Computed values

According to DFT (PBEsol), monoclinic SnPbSi (space group C2/m) has a mean distance from the Pb site to its 4 nearest neighbours of 3.083 Å.